Calculated properties

We ran VASP (PBE+U) on the Be dopant in GaN and found that its hole capture barrier ΔEb is 0.0176 eV and its base-10 logarithm of the hole capture coefficient is -4.56 cm³/s.